Simulation summary

formula; space group; case; method; remark; result
diffusion of the interstitial C in bulk MnP-type NiSi; -; -; r2SCAN; not checked against measurements; activation barrier for migration 1.02 eV
VN; P-6m2; Zn migration by the interstitial mechanism; r2SCAN; not checked against measurements; "migration barrier in all three dimensions 2.40 eV; dissolution energy of Zn at the rate-limiting saddle point (reference: bulk zinc) 12.20 eV"
cubic CaF₂; -; N diffusing interstitially, path: the lowest for long-range travel, charge +1; HSE06; not checked against measurements; "migration energy ΔE_m 0.97 eV; activation volume for migration (positive when the barrier increases with pressure) -0.4 Å³"
migration of the complex of substitutional Ti and a vacancy on Al sites along the Σ3 (111) symmetric tilt grain boundary about [11̄0] in CsCl-structured IrAl; -; -; r2SCAN; not checked against measurements; "diffusion barrier along [11̄0] 1.80 eV; diffusion barrier along [112̄] 1.80 eV; lowest activation energy for migration along the boundary minus that in the bulk -1.88 eV; migration barrier in the easiest direction minus the bulk's, plus the segregation energy -1.01 eV"
CoSi₂; Fm3̄m, cubic; Rh diffusing interstitially; PBEsol on r²SCAN geometries; not checked against measurements; "migration barrier in all three dimensions 2.62 eV; dissolution energy of Rh at the rate-limiting saddle point (reference: bulk rhodium) 1.81 eV"
Mo₃Si; Pm3̄n, cubic; Cr diffusing interstitially; r2SCAN; not checked against measurements; "migration barrier in all three dimensions 0.82 eV; dissolution energy of Cr at the rate-limiting saddle point (reference: bulk chromium) 7.03 eV"
Ta₂C; P3̄m1, trigonal; Nb diffusing interstitially; PBEsol on r²SCAN geometries; "not checked against measurements; a lower, disordered structure isn't counted"; "migration energy in the (001) plane 2.88 eV; migration barrier in all three dimensions 3.17 eV; dissolution energy of Nb at the rate-limiting saddle point (reference: bulk niobium) 10.74 eV"
V2AlC; P63/mmc; Mn migration by the vacancy mechanism, on Al's site, paired with a vacancy of Al; PBEsol on r²SCAN geometries; "not checked against measurements; activation energies built on it missed their lab check"; "migration energy in the (001) plane 0.96 eV; peak energy of the highest impurity–vacancy exchange step, measured from the most strongly bound impurity–vacancy pair 0.96 eV"
Ta5N6; P63/mcm; Mo migration by the interstitial mechanism; optB86b-vdW on r²SCAN geometries; "not checked against measurements; a lower path may be missing; may be a little too low, as the path may rely on the cell's periodic images"; "migration energy in the (001) plane 4.05 eV; E_m (3D), upper bound 6.55 eV; dissolution energy of Mo at the rate-limiting saddle point (reference: bulk molybdenum) 6.48 eV"
IrSi; Pnma; Au migration by the vacancy mechanism, on Si's site, paired with a vacancy of Si, axes b < a < c; optB86b-vdW on r²SCAN geometries; "not checked against measurements; activation energies built on it missed their lab check"; "diffusion barrier along [010] 1.03 eV; E_m (3D), upper bound 2.01 eV; peak energy of the highest impurity–vacancy exchange step, measured from the most strongly bound impurity–vacancy pair 0.29 eV"
V₂N; P3̄1m, trigonal; Ta diffusing interstitially; optB86b-vdW on r²SCAN geometries; "not checked against measurements; a lower path may be missing"; "migration energy in the (001) plane 1.76 eV; E_m (3D), upper bound 2.63 eV; dissolution energy of Ta at the rate-limiting saddle point (reference: bulk tantalum) 7.13 eV; migration barrier for purely interstitial diffusion, without occupying a host lattice site 2.48 eV"
α-Al2O3; R-3c; Pt migration by the interstitial mechanism, path: the lowest for long-range travel, charge 0; PBEsol; "depends on the cell's size; not checked against measurements"; migration energy ΔE_m 1.19 eV